{"compound": "KGaGeO4", "space_group": "P31c", "method": "r2SCAN + spin-orbit coupling", "spin splitting ΔE_VB [meV]": 0.00, "SOC-induced conduction-band spin splitting [meV]": 0.00}
{"compound": "C14H24F4N4Ti", "space_group": "P-1, triclinic", "method": "r2SCAN + spin-orbit coupling", "spin splitting ΔE_VB [meV]": 0.00, "coefficient α of the SOC-induced valence-band spin splitting [eV Å]": 0.00, "SOC-induced conduction-band spin splitting [meV]": 0.00, "spin-splitting coefficient α for conduction electrons [eV Å]": 0.00}
{"compound": "NbS2Br2", "space_group": "C2/m, monoclinic", "method": "r2SCAN + spin-orbit coupling", "spin splitting ΔE_VB [meV]": 0.00, "coefficient α of the SOC-induced valence-band spin splitting [eV Å]": 0.00, "SOC-induced conduction-band spin splitting [meV]": 0.00, "spin-splitting coefficient α for conduction electrons [eV Å]": 0.00}
{"compound": "C7H3KN2O6", "space_group": "C2/c", "method": "r2SCAN + spin-orbit coupling", "spin splitting ΔE_VB [meV]": 0.00, "coefficient α of the SOC-induced valence-band spin splitting [eV Å]": 0.00, "SOC-induced conduction-band spin splitting [meV]": 0.00, "spin-splitting coefficient α for conduction electrons [eV Å]": 0.00}
{"compound": "Na4TeO5", "space_group": "P-1", "method": "r2SCAN + spin-orbit coupling", "spin splitting ΔE_VB [meV]": 0.00, "coefficient α of the SOC-induced valence-band spin splitting [eV Å]": 0.00, "SOC-induced conduction-band spin splitting [meV]": 0.00, "spin-splitting coefficient α for conduction electrons [eV Å]": 0.00}
{"compound": "MgSnP2O7", "space_group": "P-1, triclinic", "method": "r2SCAN + spin-orbit coupling", "spin splitting ΔE_VB [meV]": 0.00, "coefficient α of the SOC-induced valence-band spin splitting [eV Å]": 0.00, "SOC-induced conduction-band spin splitting [meV]": 0.00, "spin-splitting coefficient α for conduction electrons [eV Å]": 0.00}
{"compound": "ordered Ba0.8Sr0.2S", "space_group": "Immm, orthorhombic", "method": "r2SCAN + spin-orbit coupling", "spin splitting ΔE_VB [meV]": 0.00, "coefficient α of the SOC-induced valence-band spin splitting [eV Å]": 0.00, "SOC-induced conduction-band spin splitting [meV]": 0.00, "spin-splitting coefficient α for conduction electrons [eV Å]": 0.00}
{"compound": "Rb2PbZr3O8", "space_group": "R3m, rhombohedral", "method": "r2SCAN + spin-orbit coupling", "spin splitting ΔE_VB [meV]": 4, "SOC-induced conduction-band spin splitting [meV]": 5, "spin-splitting coefficient α for conduction electrons [eV Å]": 0.17}
{"compound": "K3NaBe2H8", "space_group": "P-3m1, trigonal", "method": "r2SCAN + spin-orbit coupling", "spin splitting ΔE_VB [meV]": 0.00, "coefficient α of the SOC-induced valence-band spin splitting [eV Å]": 0.00, "SOC-induced conduction-band spin splitting [meV]": 0.00, "spin-splitting coefficient α for conduction electrons [eV Å]": 0.00}
{"compound": "RbBeCl3", "space_group": "Cmc2_1, orthorhombic", "method": "r2SCAN + spin-orbit coupling", "spin splitting ΔE_VB [meV]": 0.00, "SOC-induced conduction-band spin splitting [meV]": 0.00}
{"compound": "KSr2TaO5", "space_group": "Immm, orthorhombic", "method": "r2SCAN + spin-orbit coupling", "spin splitting ΔE_VB [meV]": 0.00, "coefficient α of the SOC-induced valence-band spin splitting [eV Å]": 0.00, "SOC-induced conduction-band spin splitting [meV]": 0.00, "spin-splitting coefficient α for conduction electrons [eV Å]": 0.00}
{"compound": "CH4AgClN2S", "space_group": "Pbca", "method": "r2SCAN + spin-orbit coupling", "spin splitting ΔE_VB [meV]": 0.00, "coefficient α of the SOC-induced valence-band spin splitting [eV Å]": 0.00, "SOC-induced conduction-band spin splitting [meV]": 0.00, "spin-splitting coefficient α for conduction electrons [eV Å]": 0.00}
{"compound": "AsP5", "space_group": "Cm, monoclinic", "method": "r2SCAN + spin-orbit coupling", "spin splitting ΔE_VB [meV]": 5, "SOC-induced conduction-band spin splitting [meV]": 0.00, "spin-splitting coefficient α for conduction electrons [eV Å]": 0.16}
{"compound": "Rb4BiF", "space_group": "Cmcm, orthorhombic", "method": "r2SCAN + spin-orbit coupling", "spin splitting ΔE_VB [meV]": 0.00, "coefficient α of the SOC-induced valence-band spin splitting [eV Å]": 0.00, "SOC-induced conduction-band spin splitting [meV]": 0.00, "spin-splitting coefficient α for conduction electrons [eV Å]": 0.00}
{"compound": "zinc phosphorus triselenide (Zn2P2Se6)", "space_group": "C2/m, monoclinic", "method": "r2SCAN + spin-orbit coupling", "spin splitting ΔE_VB [meV]": 0.00, "coefficient α of the SOC-induced valence-band spin splitting [eV Å]": 0.00, "SOC-induced conduction-band spin splitting [meV]": 0.00, "spin-splitting coefficient α for conduction electrons [eV Å]": 0.00}
{"compound": "Na2LiAuSe2", "space_group": "Ibam, orthorhombic", "method": "r2SCAN + spin-orbit coupling", "spin splitting ΔE_VB [meV]": 0.00, "coefficient α of the SOC-induced valence-band spin splitting [eV Å]": 0.00, "SOC-induced conduction-band spin splitting [meV]": 0.00, "spin-splitting coefficient α for conduction electrons [eV Å]": 0.00}
{"compound": "C6H11Cl13N2Zn6", "space_group": "C2, monoclinic", "method": "r2SCAN + spin-orbit coupling", "spin splitting ΔE_VB [meV]": 0.00, "SOC-induced conduction-band spin splitting [meV]": 0.00}
{"compound": "YNb2O5N", "space_group": "P1, triclinic", "method": "r2SCAN + spin-orbit coupling", "spin splitting ΔE_VB [meV]": 0.00, "SOC-induced conduction-band spin splitting [meV]": 14}
{"compound": "C15H18O7", "space_group": "P2_1, monoclinic", "method": "r2SCAN + spin-orbit coupling", "spin splitting ΔE_VB [meV]": 0.00, "SOC-induced conduction-band spin splitting [meV]": 0.00}
{"compound": "Cs4CaCd3Br12", "space_group": "Im-3m, cubic", "method": "r2SCAN + spin-orbit coupling", "spin splitting ΔE_VB [meV]": 0.00, "coefficient α of the SOC-induced valence-band spin splitting [eV Å]": 0.00, "SOC-induced conduction-band spin splitting [meV]": 0.00, "spin-splitting coefficient α for conduction electrons [eV Å]": 0.00}
{"compound": "RbNaPtP2", "space_group": "Cmcm", "method": "r2SCAN + spin-orbit coupling", "spin splitting ΔE_VB [meV]": 0.00, "coefficient α of the SOC-induced valence-band spin splitting [eV Å]": 0.00, "SOC-induced conduction-band spin splitting [meV]": 0.00, "spin-splitting coefficient α for conduction electrons [eV Å]": 0.00}
{"compound": "KSr3Br7", "space_group": "C2/m", "method": "r2SCAN + spin-orbit coupling", "spin splitting ΔE_VB [meV]": 0.00, "coefficient α of the SOC-induced valence-band spin splitting [eV Å]": 0.00, "SOC-induced conduction-band spin splitting [meV]": 0.00, "spin-splitting coefficient α for conduction electrons [eV Å]": 0.00}
{"compound": "C16H18ClNO", "space_group": "P-1", "method": "r2SCAN + spin-orbit coupling", "spin splitting ΔE_VB [meV]": 0.00, "coefficient α of the SOC-induced valence-band spin splitting [eV Å]": 0.00, "SOC-induced conduction-band spin splitting [meV]": 0.00, "spin-splitting coefficient α for conduction electrons [eV Å]": 0.00}
{"compound": "KMoSbO6", "space_group": "Ima2, orthorhombic", "method": "r2SCAN + spin-orbit coupling", "spin splitting ΔE_VB [meV]": 0.00, "SOC-induced conduction-band spin splitting [meV]": 23, "spin-splitting coefficient α for conduction electrons [eV Å]": 0.14}